First-principles data

When Zn2(BO3)(OH) (space group P21) is calculated with r²SCAN, the modulus of rigidity is 22 GPa and the Young's modulus (Y) is 54 GPa.